First-principles data

| Compound | Space group | System | Theory | Remark | Result |
|---|---|---|---|---|---|
| CrZrTaC₃ (chromium zirconium tantalum carbide) | Imm2, no. 44 | substitutional nitrogen impurity at the carbon site (N_C) (site 1 of 3), 1 in every 15 substituted | HSE12 | - | N(E) within ~0.4 eV of EF 0.089 states/eV per atom; spin polarisation near the Fermi level -30.27 %; total spin magnetic moment of the cell 13.7 μB; max. atomic spin moment ms 2.556 μB |
| BaCuAs (barium copper arsenide) | Cmcm, no. 63 | - | GAM | - | N(E) within ~0.4 eV of EF 0.167 states/eV per atom |
| intermetallic Nb₁₄WZn | P4/mmm, no. 123 | neutral hydrogen interstitial defect (Hᵢ), supercell size: 32 atoms | HISS | - | N(E) within ~0.4 eV of EF 0.793 states/eV per atom |
| Ti₄GaN₂ (titanium gallium nitride) | Cmcm, no. 63 | substitutional cadmium impurity at the gallium site (Cd_Ga), 1 in every 6 substituted | r2SCAN+SOC | - | N(E) within ~0.4 eV of EF 0.446 states/eV per atom |
| CeFe2Ge2 | I4/mmm | - | DFT-LDA | - | N(E) within ~0.4 eV of EF 1.848 states/eV per atom |
| intermetallic RuRhAl₂ | P4/mmm, no. 123 | - | r²SCAN | - | N(E) within ~0.4 eV of EF 0.406 states/eV per atom; Hill shear modulus 125.3 GPa; Young's modulus E in the Hill approximation 315.4 GPa; polycrystalline Poisson's ratio ν (Hill average) 0.258; polycrystalline longitudinal elastic wave velocity vl 6.889 km/s; transverse sound velocity vt of the polycrystalline aggregate 3.932 km/s |
| Zr₆AlC₄ (zirconium aluminum carbide) | P2₁/m, no. 11 | substitutional cadmium impurity at the aluminum site (Cd_Al), 1 in every 4 substituted | HSE | - | N(E) within ~0.4 eV of EF 0.289 states/eV per atom |
| MnP-type tungsten phosphide | - | - | GGA-PBEsol | - | N(E) within ~0.4 eV of EF 0.458 states/eV per atom |
| intermetallic CoIn₈ | P31m, no. 157 | substitutional lead impurity at the indium site (Pb_In) (next to 9 In), 1 in every 24 substituted | vdW-DF-cx | - | N(E) within ~0.4 eV of EF 0.511 states/eV per atom |
| HfZrO₂ (hafnium zirconium oxide) | P321, no. 150 | - | SCAN | - | N(E) within ~0.4 eV of EF 0.044 states/eV per atom |
| V2PdCu | P4/mmm | neutral Cu vacancy, 32-atom cell | r²SCAN | - | N(E) within ~0.4 eV of EF 0.978 states/eV per atom |
| Ti₂NAs | P6₃/mmc, no. 194 | substitutional bismuth impurity at the titanium site (Bi_Ti), 1 in every 16 substituted | r2SCAN+rVV10+SOC | - | N(E) within ~0.4 eV of EF 0.406 states/eV per atom |
| intermetallic Ca₂Cu₃ZnGa₄ | P4̄m2, no. 115 | neutral gallium antisite on the copper site (Ga_Cu) (4-fold site), supercell size: 30 atoms | HSE | - | N(E) within ~0.4 eV of EF 0.321 states/eV per atom |
| CeIrAlH₂ (cerium iridium aluminum hydride) | P6₃/mmc, no. 194 | substitutional fluorine impurity at the hydrogen site (F_H), 1 in every 12 substituted | r²SCAN | - | N(E) within ~0.4 eV of EF 0.892 states/eV per atom; spin polarisation near the Fermi level 50.68 %; max. atomic spin moment ms 0.950 μB |
| intermetallic Pt₆NbAl₈ | Cm, no. 8 | short dopant–dopant distance | GGA-PBEsol | - | N(E) within ~0.4 eV of EF 0.352 states/eV per atom; binding energy Eb of the defect pair (negative for attraction) -0.644 eV |
| intermetallic SrNi₄Ga₂ | I4/mcm, no. 140 | - | r2SCAN+rVV10 | - | N(E) within ~0.4 eV of EF 0.772 states/eV per atom |
| Ti2Au | I4/mmm | - | HSE | - | N(E) within ~0.4 eV of EF 0.391 states/eV per atom |
| Ge₄SiC | I4̄m2, no. 119 | substitutional antimony impurity at the germanium site (Sb_Ge) (next to 2 C and 2 Ge), 1 in every 20 substituted | HSE | - | N(E) within ~0.4 eV of EF 0.095 states/eV per atom |
| intermetallic V₃CrAl₅ | Imm2, no. 44 | - | r²SCAN | doubtful | N(E) within ~0.4 eV of EF 0.478 states/eV per atom; spin polarisation near the Fermi level 0.23 %; Hill shear modulus 78.59 GPa; Young's modulus E in the Hill approximation 188.8 GPa; ω_max(Γ) of the simulation cell 353.3 1/cm; max. atomic spin moment ms 3.228 μB |
| HfNbTe₄ (hafnium niobium telluride) | P3̄m1, no. 164 | substitutional aluminum impurity at the niobium site (Al_Nb), 1 in every 4 substituted | rMS-RPBEl | - | N(E) within ~0.4 eV of EF 0.415 states/eV per atom |
| Ti₆Ga₂P (titanium gallium phosphide) | P6̄2m, no. 189 | substitutional indium impurity at the gallium site (In_Ga), 1 in every 6 substituted | GGA-PBEsol | - | N(E) within ~0.4 eV of EF 0.987 states/eV per atom |
| La₂Pt₃AgGe₄ (lanthanum platinum silver germanide) | C222, no. 21 | substitutional antimony impurity at the germanium site (Sb_Ge) (site 3 of 3), 1 in every 12 substituted | r2SCAN+SOC | - | N(E) within ~0.4 eV of EF 0.402 states/eV per atom |
| intermetallic ScIr₂In | P4/mmm, no. 123 | substitutional gold impurity at the iridium site (Au_Ir), 1 in every 16 substituted | HSEsol | - | N(E) within ~0.4 eV of EF 0.225 states/eV per atom |
| intermetallic MgHfZrZn | P4mm, no. 99 | substitutional tungsten impurity at the hafnium site (W_Hf), 1 in every 8 substituted | r²SCAN | - | N(E) within ~0.4 eV of EF 0.665 states/eV per atom |